DFT results

crystal  case  theory  remark  initial-state chemical shift of the O 1s binding energy from its mean in the defect-free film [eV]  change in the atom's initial-state O 1s binding energy on introducing the defect [eV]
amorphous InGaZnO_x (In/Ga/Zn molar ratio 2/3/1)  O atom (bonded to 2 In, 1 Ga and 1 Zn; 2.45 Å from the defect) at an O vacancy with one H 2.6 Å away (charge -1; as H on metal; the missing O was bonded to 3 In; the metals nearest to the vacant site are In at 1.5 Å, In at 2.0 Å, In at 2.3 Å, Ga at 3.1 Å and Zn at 3.2 Å)  r2SCAN meta-GGA  not checked against measurements; a learned potential made the glass; metals trap two of the electrons, and in HSE06 such forms are almost never as stable as charge +1; without the cell's charged background, about 0.2 eV higher per unit of positive charge; with the core hole its sign may differ  -0.15  -0.14
amorphous InGaZnO_x (In/Ga/Zn molar ratio 1/3/6)  O atom (bonded to 1 In and 2 Zn; 3.98 Å from the defect) at interstitial H (charge -1; as a hydroxyl; nearest metals Zn at 2.3 Å, Zn at 2.5 Å, Ga at 2.6 Å, Ga at 2.6 Å and Zn at 2.7 Å)  r2SCAN meta-GGA  not checked against measurements; a learned potential made the glass; it may ionize in a larger cell; metals trap two of the electrons, and in HSE06 such forms are almost never as stable as charge +1; without the cell's charged background, about 0.2 eV higher per unit of positive charge; with the core hole its sign may differ  -0.57  -0.35
amorphous oxide of In and Zn in the atomic ratio 2:1  O atom (bonded to 2 In and 2 Zn; 3.80 Å from the defect) at an O vacancy holding two H (charge +2; as one H on metal and a hydroxyl; the missing O was bonded to 4 In; nearest metals In at 1.9 Å, In at 2.0 Å, In at 2.4 Å, In at 2.6 Å and In at 3.3 Å)  r2SCAN meta-GGA  not checked against measurements; a learned potential made the glass; includes a lasting rearrangement of the glass; without the cell's charged background, about 0.2 eV higher per unit of positive charge; with the core hole its sign may differ  -0.17  0.19
amorphous InGaZnO_x (In/Ga/Zn molar ratio 1/4/1)  O atom (bonded to 3 Ga and 1 Zn; to 1 In and 2 Ga without the defect; 2.60 Å from the defect) at interstitial H (charge -1; as H on metal; nearest metals In at 1.8 Å, Ga at 2.2 Å, Ga at 2.5 Å, Ga at 2.7 Å and In at 2.8 Å)  r2SCAN meta-GGA  not checked against measurements; a learned potential made the glass; usually not the lowest form at this charge; includes a lasting rearrangement of the glass; without the cell's charged background, about 0.2 eV higher per unit of positive charge; with the core hole its sign may differ  -0.48  0.01
amorphous-phase Ga2O3  O atom (bonded to 3 Ga; 2.89 Å from the defect) at interstitial H (charge -1; as H on metal; nearest metals Ga at 1.5 Å, Ga at 2.6 Å, Ga at 2.6 Å, Ga at 2.7 Å and Ga at 3.4 Å)  r2SCAN meta-GGA  not checked against measurements; a learned potential made the glass; usually not the lowest form at this charge; without the cell's charged background, about 0.2 eV higher per unit of positive charge; with the core hole its sign may differ  0.03  -0.11
amorphous oxide of Ga and Zn in the atomic ratio 2:1  O atom (bonded to 3 Ga and 1 Zn; 3.79 Å from the defect) at interstitial H (charge -1; as H on metal; nearest metals Ga at 1.7 Å, Ga at 1.8 Å, Zn at 2.7 Å, Zn at 3.0 Å and Ga at 3.1 Å)  r2SCAN meta-GGA  not checked against measurements; a learned potential made the glass; usually not the lowest form at this charge; without the cell's charged background, about 0.2 eV higher per unit of positive charge; with the core hole its sign may differ  0.04  -0.21
low-density a-InGaZnO4 model with ρ = 5.53 g·cm⁻³  O atom (bonded to 2 In, 1 Ga and 1 Zn; 2.89 Å from the defect) at interstitial H (charge +1; as a hydroxyl; nearest metals In at 2.5 Å, In at 2.6 Å, Ga at 2.9 Å, In at 3.2 Å and In at 3.5 Å)  r2SCAN meta-GGA  not checked against measurements; a learned potential made the glass; without the cell's charged background, about 0.2 eV higher per unit of positive charge; with the core hole its sign may differ  -0.02  0.10
amorphous oxide of Ga and Zn in the atomic ratio 1:1  O atom (bonded to 1 Ga and 2 Zn; 3.81 Å from the defect) at interstitial H (charge -1; as a hydroxyl; nearest metals Zn at 2.4 Å, Ga at 2.4 Å, Zn at 2.4 Å, Zn at 2.6 Å and Ga at 3.2 Å)  r2SCAN meta-GGA  not checked against measurements; a learned potential made the glass; metals trap two of the electrons; includes a lasting rearrangement of the glass; without the cell's charged background, about 0.2 eV higher per unit of positive charge; with the core hole its sign may differ  -0.34  -0.20
amorphous InGaZnO_x (In/Ga/Zn molar ratio 1/3/2)  O atom (bonded to 2 In and 1 Ga; 3.96 Å from the defect) at interstitial H (charge -1; as a hydroxyl; nearest metals Zn at 2.4 Å, Zn at 2.4 Å, Zn at 2.4 Å, Ga at 2.6 Å and In at 2.7 Å)  r2SCAN meta-GGA  not checked against measurements; a learned potential made the glass; metals trap two of the electrons, and in HSE06 such forms are almost never as stable as charge +1; includes a lasting rearrangement of the glass; without the cell's charged background, about 0.2 eV higher per unit of positive charge; with the core hole its sign may differ  -0.14  -0.15
amorphous oxide of In and Ga in the atomic ratio 2:1  O atom (bonded to 3 In and 1 Ga; 3.07 Å from the defect) at an O vacancy (charge 0; the missing O was bonded to 2 In and 1 Ga; nearest metals Ga at 1.6 Å, In at 1.9 Å, In at 2.6 Å, Ga at 3.1 Å and In at 3.6 Å)  r2SCAN meta-GGA  not checked against measurements; a learned potential made the glass; with the core hole its sign may differ  0.09  0.14
amorphous oxide of Ga and Zn in the atomic ratio 1:5  O atom (bonded to 4 Zn; 3.32 Å from the defect) at an O vacancy holding one H (charge -1; as H on metal; the missing O was bonded to 5 Zn; nearest metals Zn at 2.0 Å, Zn at 2.0 Å, Zn at 2.2 Å, Zn at 2.4 Å and Zn at 2.5 Å)  r2SCAN meta-GGA  not checked against measurements; a learned potential made the glass; it may ionize in a larger cell; metals trap two of the electrons, and in HSE06 such forms are almost never as stable as charge +1; without the cell's charged background, about 0.2 eV higher per unit of positive charge; with the core hole its sign may differ  -0.10  -0.19
amorphous oxide of In and Zn in the atomic ratio 1:3  O atom (bonded to 2 In and 2 Zn; 2.73 Å from the defect) at interstitial H (charge +1; as a hydroxyl; nearest metals Zn at 2.4 Å, Zn at 2.5 Å, In at 2.6 Å, In at 2.7 Å and In at 2.7 Å)  r2SCAN meta-GGA  not checked against measurements; a learned potential made the glass; without the cell's charged background, about 0.2 eV higher per unit of positive charge; with the core hole its sign may differ  -0.14  0.01
amorphous InGaZnO_x (In/Ga/Zn molar ratio 3/1/1)  O atom (bonded to 2 In and 1 Ga; 3.39 Å from the defect) at an O vacancy holding two H (charge 0; as two H on metals; the missing O was bonded to 4 In; nearest metals In at 2.1 Å, In at 2.2 Å, In at 2.4 Å, In at 2.6 Å and In at 3.8 Å)  r2SCAN meta-GGA  not checked against measurements; a learned potential made the glass; the structure isn't a minimum in HSE06; with the core hole its sign may differ  0.15  0.00
amorphous In-Zn oxide (In:Zn = 1:5)  O atom (bonded to 4 Zn; 2.70 Å from the defect) at an O vacancy holding one H (charge -1; as H on metal; the missing O was bonded to 2 In and 1 Zn; nearest metals In at 1.7 Å, Zn at 1.8 Å, In at 2.6 Å, Zn at 2.8 Å and In at 3.0 Å)  r2SCAN meta-GGA  not checked against measurements; a learned potential made the glass; it may ionize in a larger cell; metals trap two of the electrons, and in HSE06 such forms are almost never as stable as charge +1; without the cell's charged background, about 0.2 eV higher per unit of positive charge; with the core hole its sign may differ  -0.01  0.10
amorphous InGaZnO_x (In/Ga/Zn molar ratio 3/2/1)  O atom (bonded to 3 In and 1 Zn; 3.93 Å from the defect) at an O vacancy with one H 2.0 Å away (charge -1; as H on metal; the missing O was bonded to 3 In and 1 Ga; the metals nearest to the vacant site are Ga at 1.8 Å, In at 1.8 Å, In at 2.2 Å, In at 2.4 Å and Ga at 3.8 Å)  r2SCAN meta-GGA  not checked against measurements; a learned potential made the glass; it may ionize in a larger cell; metals trap two of the electrons, and in HSE06 such forms are almost never as stable as charge +1; without the cell's charged background, about 0.2 eV higher per unit of positive charge; with the core hole its sign may differ  0.08  0.06
amorphous oxide of Ga and Zn in the atomic ratio 1:2  O atom (bonded to 2 Ga and 1 Zn; to 2 Ga and 2 Zn without the defect; 2.12 Å from the defect) at interstitial H (charge -1; as a hydroxyl; nearest metals Ga at 2.5 Å, Zn at 2.6 Å, Ga at 2.7 Å, Zn at 2.7 Å and Zn at 2.7 Å)  r2SCAN meta-GGA  not checked against measurements; a learned potential made the glass; metals trap two of the electrons, and in HSE06 such forms are almost never as stable as charge +1; without the cell's charged background, about 0.2 eV higher per unit of positive charge; with the core hole its sign may differ  0.70  -0.53